OH-terminated a-WO$_3$ (4.1 OH/nm²) as a model for tungsten native oxide, reaction O-H* + SiMe3(NMe2) → O-SiMe3* + HNMe2 (SiMe3(NMe2) = (dimethylamino)trimethylsilane), 1.46 nm² cell, gas at 10 Pa
functional: transition-state theory on rev-vdW-DF2//r2SCAN+rVV10
remark: this method missed its lab check on sticking probabilities; a higher saddle may lie on the way; a lower path may exist; no saddle was found; one patch of a glass that a learned potential made; with estimated vibrations
log10(r$_{net}$ / s⁻¹) per site at 150 °C, competing reactions neglected: 4.3
log10(r$_{net}$ / s⁻¹) per site at 250 °C, competing reactions neglected: 4.0
log10(r$_{net}$ / s⁻¹) per site at 350 °C, competing reactions neglected: 3.4
log10(r$_{net}$ / s⁻¹) per site at 450 °C, competing reactions neglected: 2.9

clean Ru(0001) surface, reaction Ta(NMe2)5 → Ta(NMe2)4* + NMe2* (Ta(NMe2)5 = pentakis(dimethylamido)tantalum) at a full inhibitor layer of butanethiol (bound by BuSH → C4H9S* + ½ H2; 5.7 per nm²), less one molecule per cell,, 1.57 nm² cell, gas at 10 Pa
functional: transition-state theory on r2SCAN+rVV10
remark: not checked against measurements; from a constrained structure, not a true saddle; the final products' energy is unknown; with estimated vibrations
log10(r$_{net}$ / s⁻¹) per site at 150 °C, competing reactions neglected: -74.9
log10(r$_{net}$ / s⁻¹) per site at 250 °C, competing reactions neglected: -61.9
log10(r$_{net}$ / s⁻¹) per site at 350 °C, competing reactions neglected: -53.0

amorphous Si$_3$N$_4$ with 4.3 NH$_2$ and 4.3 NH per 100 Å² of surface, reaction [CH3O3S]* + Ru(tmm)(CO)3 → [CH3O3S]Ru(tmm)(CO)2* + CO (Ru(tmm)(CO)3 = tricarbonyl(trimethylenemethane)ruthenium) at a full inhibitor layer of methanesulfonic acid (bound by MeSO3H + NH2* → CH3SO3* + NH3; 3.4 per nm²), less one molecule per cell,, 1.16 nm² cell, gas at 10 Pa
functional: transition-state theory on ωB97M-V//r2SCAN+rVV10
remark: not checked against measurements; an unconfirmed saddle; its edge-sharing tetrahedra may be unusually reactive; one patch of a glass that a learned potential made; the slab has a lower form; with estimated vibrations
log10(r$_{net}$ / s⁻¹) per site at 150 °C, competing reactions neglected: -13.8
log10(r$_{net}$ / s⁻¹) per site at 250 °C, competing reactions neglected: -11.2
log10(r$_{net}$ / s⁻¹) per site at 350 °C, competing reactions neglected: -9.4

a-HfO$_2$ with an OH site density of 6.7 sites/nm², reaction PH2(tBu) → C4H10P* + H* (by P-H scission, with the H going to the surface's O; PH2(tBu) = (tert-butyl)phosphine), 1.19 nm² cell, gas at 10 Pa
functional: transition-state theory on r2SCAN+rVV10
remark: this method missed its lab check on sticking probabilities; a by-product's leaving isn't counted; one patch of a glass that a learned potential made; other bonds change too; the product can fall back, so it assumes a further step that takes 1 s
log10(r$_{net}$ / s⁻¹) per site at 150 °C, competing reactions neglected: -12.9
log10(r$_{net}$ / s⁻¹) per site at 250 °C, competing reactions neglected: -13.1
log10(r$_{net}$ / s⁻¹) per site at 350 °C, competing reactions neglected: -13.2
log10(r$_{net}$ / s⁻¹) per site at 450 °C, competing reactions neglected: -13.2

amorphous MoO3 with 4.1 OH per nm² (a model of molybdenum's native oxide), reaction C3H9OSi* + H2 → C3H10OSi + H* at a full inhibitor layer of (dimethylamino)trimethylsilane (bound by SiMe3(NMe2) + H* → SiC3H9* + C2H7N; 2.7 per nm²), 1.46 nm² cell, gas at 10 Pa
functional: transition-state theory on HSE06-D3(BJ)//r2SCAN+rVV10
remark: r2SCAN+rVV10 missed its lab check on layers' densities and losses; a higher saddle may lie on the way; one patch of a glass that a learned potential made; the loss may only thin the layer
log10(r$_{net}$ / s⁻¹) per site at 150 °C, competing reactions neglected: -10.3
log10(r$_{net}$ / s⁻¹) per site at 250 °C, competing reactions neglected: -7.8
log10(r$_{net}$ / s⁻¹) per site at 350 °C, competing reactions neglected: -6.2
log10(r$_{net}$ / s⁻¹) per site at 450 °C, competing reactions neglected: -5.0

hydroxylated m-ZrO$_2$(-111) with 4.5 × 10¹⁴ bridging OH/cm², reaction O-H* + hexyne → O-(hexyne·H)* (hexyne = 3-hexyne), 1.33 nm² cell, gas at 10 Pa
functional: transition-state theory on rev-vdW-DF2//r2SCAN+rVV10
remark: this method missed its lab check on sticking probabilities; a lower path may exist; the product can fall back, so it assumes a further step that takes 1 s
log10(r$_{net}$ / s⁻¹) per site at 150 °C, competing reactions neglected: -6.7
log10(r$_{net}$ / s⁻¹) per site at 250 °C, competing reactions neglected: -5.8
log10(r$_{net}$ / s⁻¹) per site at 350 °C, competing reactions neglected: -7.0
log10(r$_{net}$ / s⁻¹) per site at 450 °C, competing reactions neglected: -8.1

Si(110) surface with each topmost Si atom capped by one hydrogen atom, reaction Si-H* + BCl3 → Si-BCl2* + HCl, 1.25 nm² cell, gas at 10 Pa
functional: transition-state theory on rev-vdW-DF2//r2SCAN+rVV10
remark: this method missed its lab check on sticking probabilities; with estimated vibrations
log10(r$_{net}$ / s⁻¹) per site at 150 °C, competing reactions neglected: -18.6
log10(r$_{net}$ / s⁻¹) per site at 250 °C, competing reactions neglected: -15.0
log10(r$_{net}$ / s⁻¹) per site at 350 °C, competing reactions neglected: -12.5
log10(r$_{net}$ / s⁻¹) per site at 450 °C, competing reactions neglected: -10.7

clean Mo(110) surface, reaction [C2H5S]* + Mo(CO)6 → [C2H5S]Mo(CO)5* + CO at a full inhibitor layer of ethanethiol (bound by EtSH → C2H5S* + ½ H2; 5.9 per nm²), 1.54 nm² cell, gas at 10 Pa
functional: transition-state theory on r2SCAN+rVV10
remark: not checked against measurements; from a constrained structure, not a true saddle; the final products' energy is unknown; with estimated vibrations
log10(r$_{net}$ / s⁻¹) per site at 150 °C, competing reactions neglected: -49.1
log10(r$_{net}$ / s⁻¹) per site at 250 °C, competing reactions neglected: -40.4
log10(r$_{net}$ / s⁻¹) per site at 350 °C, competing reactions neglected: -34.5